Computed values

| Formula | Symmetry | System | Method | Remark | Result |
|---|---|---|---|---|---|
| diamond cubic Si | Fd-3m | Se on Si's site next to a vacancy of Si, charge 0, spin 1, about C3v symmetry, nucleus: Si with 3 Si at 2.35 to 2.37 Å, with the most spin, mean of 3 alike | PBEsol on HSE06 geometries | the ground state is unsure | Voronoi spin population of the atom 0.307 electrons |
| fluorinated bixbyite In<sub>2</sub>O<sub>3</sub>(111) with 3.4 F/nm² | - | ligand transfer F* + AlCl(CH3)2 → CH3* + AlFCl(CH3), which hands CH3 to a top In atom (originally bonded to 3 O and 3 F), 1.78 nm² supercell | r²SCAN+rVV10 | - | ΔE<sub>ZPE</sub> for the barrier measured from the adsorbed state 0.01 eV; ΔZPE of the transition state relative to the separated reactants 0.06 eV; ZPE correction to E<sub>ads</sub> before reaction 0.05 eV; reaction ZPE change, ΔZPE_rxn (separated products minus separated reactants) 0.00 eV |
| low-density amorphous structure of InGaZnO<sub>4</sub> at 5.53 grams per cubic centimetre | - | O atom (bonded to 2 Ga and 1 Zn; to 1 In and 2 Ga without the defect; 3.92 Å from the defect) at interstitial H (charge -1; as a hydroxyl; nearest metals In at 2.6 Å, Ga at 2.6 Å, Ga at 3.1 Å, In at 3.3 Å and Ga at 3.4 Å) | DFT-r2SCAN | such values missed their lab check; a learned potential made the glass; metals trap two of the electrons, and in HSE06 such forms are almost never as stable as charge +1 | ¹⁷O quadrupole coupling constant (C_Q) 4.79 MHz; EFG tensor asymmetry 0.71 |
| monolayer BN on a polar monolayer of α-In2Se3-type Al2Se3 | - | √7×√7 on √3×√3 cells, rotated by 11°, the polar layer strained to fit, the polar layer's dipole towards BN, which lies on its fourfold side | HSE06 on r²SCAN+rVV10 geometries | not checked against measurements | VBM energy difference ΔE<sub>VBM</sub> (BN minus polar layer) -1.367 eV; top of the BN valence band referred to the vacuum level under the polar layer -8.611 eV |
| aqueous Si(OSiH<sub>3</sub>)(OH)F-OSiH<sub>3</sub> + OH⁻ reaction (Si–O cleavage, SiO<sub>2</sub> cluster model) | - | associative pathway, 3 additional explicit waters, etchant concentration 1 mol/L | DLPNO-CCSD(T)/CBS//B3LYP-D4 plus ωB97M-V/SMD solvation | this method missed its lab check | Gibbs energy change ΔG for forming the prereaction complex from the separated reactants at 25 °C -28.3 kJ mol⁻¹; first transition-state free energy referenced to the reactants at infinite separation (silicon–oxygen bond formation, 25 °C) 40.1 kJ mol⁻¹; free energy of the adduct intermediate relative to the isolated reactants at 25 °C -23.8 kJ mol⁻¹; ΔG of TS2 vs. separated reactants (Si–O cleavage, 25 °C) 14.8 kJ mol⁻¹; relative free energy of the product complex (PC) at 25 °C, with the sum of the isolated reactants set to zero -18.7 kJ mol⁻¹ |
| the aqueous cleavage of the Ge-F bond of [GeF5-F]²⁻ by water (helped by HF) | - | 3 further explicit waters, etchant at 1 mol/L, dissociative path | ωB97M-V/C-PCM//B3LYP-D4 | this method missed its lab check; the change with temperature is unreliable; continuum solvation is poor at so high a charge | log10(k<sub>Eyring</sub>/s⁻¹) per bond at 80 °C with 1 mol/L etchant -1.6 |
| oxygen vacancy near the a-Al<sub>2</sub>O<sub>3</sub>/a-InGa<sub>3</sub>Zn<sub>2</sub>O<sub>8</sub> interface | - | 0.7 Å into the a-Al<sub>2</sub>O<sub>3</sub> from interface 1 | DFT-r2SCAN | one site in one model; shallow levels aren't counted; a lower structure may be missing | charge state stable throughout the band gap of amorphous InGa<sub>3</sub>Zn<sub>2</sub>O<sub>8</sub> 2 e |
| α-cristobalite SiO2(101) with 4.9 single silanols per nm² | - | band of the O-H stretch of weakly hydrogen-bonded OH bonded to Si (2 modes per cell) at the reacting site before the step O-H* + HfCp(NMe2)3 → O-Hf(C5H5)(NMe2)2* + HNMe2, 1.6 nm² cell | rev-vdW-DF2 | - | mean length of the bonds involved in the stretch 0.981 angstrom |
| amorphous Al<sub>2</sub>O<sub>3</sub> with 7.2×10¹⁴ OH/cm² | - | reaction O-H* + Ru(EtCp)(NC4H4) → O-Ru(NC4H4)* + EtCpH (Ru(EtCp)(NC4H4) = (ethylcyclopentadienyl)(pyrrolyl)ruthenium), surface cell area 1.11 nm² | r²SCAN+rVV10 | one patch of a glass that a learned potential made; the slab has a lower form | H–C separation at the saddle point for the bond that forms 1.10 angstrom; Ru–O separation at the saddle point for the bond that forms 3.13 angstrom; d<sub>TS</sub>(O–H) of the bond cleaved in the reaction 2.01 angstrom; lower bound on the magnitude of the imaginary vibrational frequency at the transition state 78 1/cm |
| 4H-CSi | - | Li interstitial, using elemental reference phases for the atomic chemical potentials | r²SCAN with HSE06 band edges | a lower state may be missing; not checked against measurements | formation energy (E<sub>F</sub> = E<sub>g</sub>/2) 1.21 eV; favoured charge state with the Fermi energy at the middle of the band gap 1 e |
| 4H-SiC (P63mc) with Sn on 6.25% of the Si sites (3.0×10²¹ cm⁻³) | - | periodic array of neutral dopants, site beside 4 C (hexagonal), at the undoped r2SCAN lattice, site symmetry 3m, no spin-orbit coupling | LAK on r²SCAN geometries | not checked against measurements; another form is close in energy, and other methods may prefer it | CB group velocity divided by that of the pristine host, corrected for supercell folding and taken at the level one electron per impurity atom would reach 0.96; fraction of spectral weight remaining in the unfolded conduction band at the one-electron-per-dopant filling level 94 %; projection of the conduction band onto Sn atoms at the Fermi energy for one electron per dopant atom 3.4 %; CB weight on replaced host atom (undoped, at E<sub>F</sub> for n = N<sub>dopant</sub>) 4.7 % |
| thermal ALD of RhAl on Al/Rh-terminated RhAl(110) from Rh(C2H4)2Cp, then Al(CH3CH(CH2)CH3)3 | - | doses: 10 Pa for 2 s then 100 Pa for 10 s, with 5 s purges | a mean-field microkinetic model on optB88-vdW//rev-vdW-DF2 (worse than guessing on published processes) | this model missed its lab check; the model has no sink for the precursor's carbon, so any that stays limits growth; no growth of RhAl, with solid C favoured; that may be false, as this functional puts deposition too far uphill | net growth per cycle (GPC) of Al at 100 °C 0.00 atoms/nm²; net growth per cycle (GPC) of Rh at 100 °C 0.00 atoms/nm² |